{"compound": "amorphous 5:1:6 indium-gallium-zinc oxide", "system": "O atom (bonded to 2 In and 2 Zn; 2.60 Å from the defect) at interstitial H (charge +1; as a hydroxyl; nearest metals Zn at 2.5 Å, In at 2.6 Å, In at 2.7 Å, In at 3.1 Å and Ga at 3.2 Å)", "method": "DFT (r2SCAN)", "remark": "not checked against measurements; a learned potential made the glass; without the cell's charged background, about 0.2 eV higher per unit of positive charge; with the core hole its sign may differ", "O 1s binding energy shift in the initial-state approximation, relative to the O mean in the pristine film [eV]": -0.02, "defect-induced initial-state shift in the O 1s binding energy of the same atom [eV]": -0.08}
{"compound": "clean W(110) surface", "system": "reaction [C5H7O2]* + MoO2Cl2 → Cl* + [C5H7O2]MoO2Cl* at a full inhibitor layer of acetylacetone (enol) (bound by Hacac → C5H7O2* + ½ H2; 2.7 per nm²), A = 1.48 nm² per cell", "method": "rev-vdW-DF2//r2SCAN+rVV10", "remark": "not checked against measurements; an unconfirmed saddle; the top may be a constrained point on the way into the layer", "E_TS relative to the separated reactants [eV]": 0.47, "activation barrier from the adsorbed state [eV]": 0.99}
{"compound": "amorphous 1:1:2 indium-gallium-zinc oxide", "system": "In atom (bonded to 6 O; 3.52 Å from the defect) at an O vacancy holding one H (charge -1; as H on metal; the missing O was bonded to 2 Ga and 1 Zn; nearest metals Ga at 1.6 Å, Zn at 2.0 Å, In at 3.0 Å, Zn at 3.2 Å and Zn at 3.4 Å)", "method": "DFT (r2SCAN)", "remark": "not checked against measurements; a learned potential made the glass; it may ionize in a larger cell; metals trap two of the electrons, and in HSE06 such forms are almost never as stable as charge +1; includes a lasting rearrangement of the glass; without the cell's charged background, about 0.2 eV higher per unit of positive charge; with the core hole its sign may differ", "In 1s binding energy shift in the initial-state approximation, relative to the In mean in the pristine film [eV]": -0.20, "defect-induced initial-state shift in the In 1s binding energy of the same atom [eV]": 0.07}
{"compound": "c-Si", "system": "Zn_{Si}–B_{Si}, charge 0, spin 1/2, about Cs symmetry, nucleus: Si with 4 Si at 2.36 to 2.37 Å, 3.81 Å from the atom with the most spin, mean of 2 alike, the higher in isotropic coupling's size of 2 such", "method": "hybrid DFT (HSE06)", "remark": "the ground state is unsure; probably depends on the cell's size; the isotropic part lacks core polarization", "smallest-magnitude principal value of the ²⁹Si hyperfine tensor [MHz]": -4.56, "intermediate-magnitude principal value of the ²⁹Si hyperfine tensor [MHz]": -5.11, "²⁹Si principal hyperfine coupling constant of largest magnitude [MHz]": -18.4}
{"compound": "gas-phase reaction Mo(NtBu)2(StBu)2 + SiH4 → Mo(NtBu)2H(StBu) + SiH3(StBu)", "method": "ωB97M-V//PBE0-D3(BJ)", "remark": "not checked against measurements", "Δ‡H (one step, 298 K, from separated reactants) [kJ/mol]": 90.4, "Gibbs free energy of activation at 298 K and 1 bar (one step, relative to separated reactants) [kJ/mol]": 137, "Gibbs free energy of activation at 500 K and 1 bar (one step, relative to separated reactants) [kJ/mol]": 169, "Gibbs free energy of activation at 700 K and 1 bar (one step, relative to separated reactants) [kJ/mol]": 200}
{"compound": "TaN", "space_group": "P-6m2", "system": "free-standing 2.16 nm thick (0001) film, 15 atomic layers, both faces Ta-terminated, 300 K, current along [11-20]", "method": "PBEsol on rescaled r2SCAN geometries", "remark": "not checked against measurements; functionals differ widely on its moments", "width-normalized ballistic conductance at ΔE_F = -0.2 eV [G₀/nm]": 11.2, "width-normalized ballistic conductance at ΔE_F = -0.1 eV [G₀/nm]": 10.7, "width-normalized ballistic conductance at ΔE_F = +0.1 eV [G₀/nm]": 7.57, "width-normalized ballistic conductance at ΔE_F = +0.2 eV [G₀/nm]": 6.32}
{"compound": "polar orthorhombic (Pca21) HfO2 with Ta on 12.5% of the cation sites and compensating vacancies on 3.12% of the cation sites", "system": "stress-free, one quasi-random Hf27Ta4O64 cell, single domain, axis 1 the long one and 3 along the polarization as counted from fluorite", "method": "DFT (r2SCAN)", "remark": "not checked against measurements", "elastic stiffness coefficient c44 (Voigt notation) [GPa]": 89, "elastic stiffness coefficient c55 (Voigt notation) [GPa]": 87, "elastic stiffness coefficient c66 (Voigt notation) [GPa]": 128}
{"compound": "Br adatom on the Al-terminated (110) surface of γ-TiAl", "method": "RPBE//rev-vdW-DF2", "remark": "the same calculation in rev-vdW-DF2 missed its lab check on binding energies", "ΔG of adsorption at 200 °C and a pressure of 10 Pa, harmonic adsorbate model [eV]": -1.76, "ΔG of adsorption at 300 °C and a pressure of 10 Pa, harmonic adsorbate model [eV]": -1.56, "ΔG of adsorption at 400 °C and a pressure of 10 Pa, harmonic adsorbate model [eV]": -1.36}
{"compound": "tetragonal Hf0.5Zr0.5O2 in P42/nmc with La at 6.25% and Ti at 3.12% of the cation sites and O vacancies at 1.56% of the O sites for charge neutrality", "system": "fully relaxed Zr15Hf14La2TiO63 supercell, one special quasi-random structure", "method": "DFT (r2SCAN)", "remark": "not checked against measurements; the tetragonal cell is distorted, and is tetragonal only on average", "direction-averaged optical permittivity": 4.87}
{"compound": "clean Mo(110) surface", "system": "reaction MoO2Cl2 → MoO2Cl* + Cl* at a full inhibitor layer of C6H6 (bound by C6H6 → C6H5* + ½ H2; 2.6 per nm²), A = 1.54 nm² per cell", "method": "rev-vdW-DF2//r2SCAN+rVV10", "remark": "not checked against measurements; the inhibitors move aside, over an unknown barrier", "reaction energy from the separated reactants to the adsorbed products [eV]": -2.61}
{"compound": "low-density amorphous InGaZnO4 (5.24 g/cm³)", "system": "O atom (bonded to 1 In, 1 Ga and 1 Zn; 3.62 Å from the defect) at an O vacancy holding one H (charge +1; as H on metal; the missing O was bonded to 1 In and 2 Zn; nearest metals Zn at 1.8 Å, In at 2.2 Å, Zn at 2.9 Å, Ga at 3.1 Å and Ga at 3.2 Å)", "method": "DFT (r2SCAN)", "remark": "such values missed their lab check; a learned potential made the glass", "nuclear quadrupole coupling constant C_Q of ¹⁷O [MHz]": 4.26, "quadrupolar asymmetry": 0.63}
{"compound": "one In atom on free-standing graphene with a divacancy", "method": "r2SCAN+rVV10", "remark": "not checked against measurements; leaving the opening costs more", "through-sheet diffusion barrier from the deepest site [eV]": 0.95}
{"compound": "antipolar orthorhombic (Pbca) ZrO2 with Mg on 3.12% of the cation sites and compensating vacancies on 1.56% of the O sites", "system": "clamped to the polar phase's (001) plane at +2% biaxial strain, in its own lowest orientation, one quasi-random Zr31MgO63 cell", "method": "DFT (LDA)", "remark": "not checked against measurements", "minimum pseudocubic lattice parameter [angstrom]": 4.907, "intermediate pseudocubic lattice parameter [angstrom]": 5.115, "longest cell edge in the pseudocubic setting [angstrom]": 5.307}
{"compound": "bare, unpassivated (110) NiAl", "system": "surface Al atom (bonded to 6 Ni and 4 Al, and to C of the adsorbate; level with the adsorbate-free surface's top heavy atom) beside reacted GaEt3 (split into C4H10Ga (on Al and Ni) and C2H5 (on Al and Ni)), coverage = 1.08/nm2", "method": "r2SCAN on r2SCAN+rVV10 geometries", "remark": "other products may be lower", "ground-state partial charge on Al from Bader analysis [e]": 1.82, "final-state Bader charge of Al, including the core-hole charge [e]": 0.36}
{"compound": "C2F2⁻ + H fragmentation pathway of electron attachment to an isolated CHF=CF molecule", "system": "parent molecule: 1,2-difluorovinyl radical", "method": "PBE0-D3(BJ)//ωB97X-D3(BJ)", "remark": "not checked against measurements", "0 K thermochemical threshold energy [eV]": 2.18}
{"compound": "AlH(CH3)2Cl* → AlH(CH3)Cl* + CH3* on Al-terminated Al3Ti(110)", "method": "r2SCAN+rVV10//rev-vdW-DF2", "remark": "the same calculation in rev-vdW-DF2 missed its lab check; the saddle is mainly another motion than the bond's breaking", "barrier height from the adsorbed reactant to the transition state [eV]": 0.30}
{"compound": "bare amorphous Al2O3", "system": "reaction Al(HCOO)2* + HCOOH(g) → Al(HCOO)3* + H* (on O) at a top Al atom (originally bonded to 3 O), 1.11 nm² cell", "method": "RPBE//r2SCAN+rVV10", "remark": "not checked against measurements; one patch of a glass that a learned potential made", "reaction energy for uptake of the ligand [eV]": -0.38}
{"compound": "Ni(acac)2 adsorbed on Ni/Si-terminated NiSi(111) precovered with 2.6 Si per nm²", "system": "1.54 nm² cell, acac: acetylacetonate", "method": "optB88-vdW//rev-vdW-DF2", "remark": "the same calculation in rev-vdW-DF2 missed its lab check on clean surfaces; it binds differently on the clean surface", "shift in adsorption energy vs. the clean surface (positive if weaker) [eV]": 0.81}
{"compound": "gas-phase reaction CH3CH(CH3)NC(CH3)NC(CH3)CH3 → CH3C(CH3)NC(CH3)N + CH3CHCH3", "method": "r2SCAN+rVV10//PBE0-D3(BJ)", "remark": "not checked against measurements", "ΔH_298K of reaction [kJ/mol]": 286.1}
{"compound": "CH3N(ads) → CH2N(ads) + H(ads) on Si-terminated TaSi2(10-12)", "method": "harmonic transition-state theory on optB88-vdW//rev-vdW-DF2", "remark": "the same calculation in rev-vdW-DF2 missed its lab check on barriers; the surface itself rearranges", "log10 k_fwd (s⁻¹) at 200 °C": 2.5, "log10 k_fwd (s⁻¹) at 300 °C": 4.3, "log10 k_fwd (s⁻¹) at 400 °C": 5.6, "log10 of the backward rate constant in site⁻¹ s⁻¹ at 300 °C and unit coverages": 7.4}
{"compound": "amorphous indium zinc oxide with an atomic In:Zn ratio of 1:1", "system": "O atom (bonded to 4 In; 2.98 Å from the defect) at an O vacancy (charge 0; the missing O was bonded to 2 In and 1 Zn; nearest metals In at 1.7 Å, Zn at 1.7 Å, In at 1.8 Å, Zn at 3.4 Å and Zn at 3.5 Å)", "method": "DFT (r2SCAN)", "remark": "such values missed their lab check; a learned potential made the glass", "nuclear quadrupole coupling constant C_Q of ¹⁷O [MHz]": -0.50, "quadrupolar asymmetry": 0.37}
{"compound": "aqueous-phase reaction between Si(CH3)(OSiH3)3 and NH2OH forming CH4 and Si(ONH2)(OSiH3)3", "system": "1 M undissociated species in pure water, implicit solvent only", "method": "PBE0-D3(BJ)/SMD//B3LYP-D4", "remark": "checked against only a few measurements", "free energy of reaction ΔG_r (T = 25 °C) [kJ/mol]": -74.4}
{"compound": "isolated Zn⁰–Sr⁰ atom pair", "system": "lowest state found, impact parameter b = 0, vs. E_cm", "method": "scalar-relativistic Hartree-Fock", "remark": "not checked against measurements", "minimum interatomic separation R_min in a collision at 1000 eV [angstrom]": 0.606, "minimum interatomic separation R_min in a collision at 3000 eV [angstrom]": 0.4218}
{"compound": "slab model of the monoclinic HfO2 (-101) surface (P21/c, free-standing, 8 cation layers)", "system": "relaxed in-plane lattice parameters, as-cut surface areas, clean surfaces", "method": "one-shot HSE06 on r2SCAN+rVV10 orbitals and geometries", "remark": "this method missed its lab check; the k-mesh can miss a band edge", "ionization energy from the bulk VBM averaged over both surfaces [eV]": 7.86}
{"compound": "ordered Hf0.5Zr0.5O2", "space_group": "Pc, #7", "system": "Ga_{Hf} center, polar orthorhombic phase, Hf and Zr in alternate (001) planes, charge +1, spin 1, about C1 symmetry, nucleus: O with 2 Hf at 2.09 to 2.19 Å, 1 Zr at 2.24 Å and 1 O at 2.26 Å, 5.03 Å from the atom with the most spin", "method": "r2SCAN on HSE06 geometries", "remark": "a lower, rearranged state exists; in a test radical the isotropic part was over 25% off the all-electron value", "isotropic part of the ¹⁷O hyperfine tensor [MHz]": -36.9, "electron–nuclear dipolar coupling constant T for ¹⁷O (A∥ = A_iso + 2T) [MHz]": -29.9}
{"compound": "4H-SiC", "space_group": "P6_3mc, #186", "system": "V_{C}–P_{Si}, 4H polytype, charge +2, spin 1/2, on the quasi-cubic site of C and the quasi-cubic site of Si, about C3v symmetry, nucleus: Si with 4 C at 1.87 to 1.93 Å, 3.05 Å from the atom with the most spin, mean of 3 alike", "method": "hybrid DFT (HSE06)", "remark": "the isotropic part lacks core polarization", "smallest-magnitude principal value of the ²⁹Si hyperfine tensor [MHz]": -19.6, "intermediate-magnitude principal value of the ²⁹Si hyperfine tensor [MHz]": -19.9, "²⁹Si principal hyperfine coupling constant of largest magnitude [MHz]": -31.1}
{"compound": "interstitial F at the coincidence interface of Pnma NiSi(010) with two sheets of graphene", "system": "one solute atom per 1.13 nm², matched at 4:21 surface cells, rotated by 12.6°, graphene strained by 2.4% and 1%", "method": "r2SCAN+rVV10", "remark": "not checked against measurements; an idealized interface, with no sites tried inside the graphene", "lowest segregation energy relative to an interstitial site in bulk NiSi (negative = favored) [eV]": -4.91}
{"compound": "an extra H atom in amorphous Ru50Ta50", "system": "mean over cells", "method": "r2SCAN on a learned potential's geometries", "remark": "a learned potential made the glass", "mean hop length along the easiest endless path [Å]": 1.4}
{"compound": "monoclinic Ga2O3", "system": "H_{i}–V_{Ga}, charge -2, at a 4-fold site of Ga, 4-fold site of Ga and a 4-fold site of Ga, C1 symmetry", "method": "PBEsol at r2SCAN's lattice", "length of the defect's H-O bond [angstrom]": 0.989, "H···A distance (A = nearest acceptor faced by the defect H, here O) [angstrom]": 2.015}
{"compound": "amorphous indium zinc oxide with an atomic In:Zn ratio of 1:2", "system": "In atom (neighbours O at 2.04, 2.05, 2.08 and 2.10 Å; nearest metal Zn at 3.05 Å; 2.53 Å from the defect) at an O vacancy (charge +1; the missing O was bonded to 4 In; nearest metals In at 1.9 Å, In at 2.1 Å, In at 2.5 Å, Zn at 2.9 Å and In at 2.9 Å)", "method": "HSE06 on r2SCAN geometries", "remark": "not checked against measurements; a learned potential made the glass; it may ionize in a larger cell; this method's Ga and In couplings were 30 to 70% too small in two measured radicals; the isotropic part lacks core polarization; this form is never the stable one in HSE06", "isotropic hyperfine parameter a for In-115 [MHz]": 50.9, "smallest-magnitude eigenvalue of the In-115 hyperfine matrix [MHz]": 49.0, "¹¹⁵In A-tensor principal value (middle by absolute value) [MHz]": 49.5, "principal value of A(¹¹⁵In) with the largest magnitude [MHz]": 54.1}
{"compound": "alpha-quartz SiO2", "space_group": "P3221", "system": "Ge on Si's site next to interstitial O, charge +2, spin 1, about C1 symmetry, nucleus: O with 2 Si at 1.57 to 1.65 Å, 3.32 Å from the atom with the most spin", "method": "hybrid DFT (HSE06)", "p-orbital spin population in the atom's PAW sphere [electrons]": 0.013}
{"compound": "Zr4Al3", "space_group": "P6/mmm", "system": "stoichiometric crystal", "method": "PBEsol + transition-state theory with r2SCAN vibrations", "remark": "the same calculation in r2SCAN missed its lab check on diffusion in compounds; leaves out a mechanism that could be faster; a lower path may exist", "activation energy for net-transport (non-tracer) diffusion of whole formula units along the c axis at 300 °C [eV]": 5.07, "lg(D_∥c/(cm²/s)) for net, non-tracer transport of complete formula units, T = 100 °C": -66.2, "lg(D_∥c/(cm²/s)) for net, non-tracer transport of complete formula units, T = 300 °C": -42.3, "lg(D_∥c/(cm²/s)) for net, non-tracer transport of complete formula units, T = 400 °C": -35.7}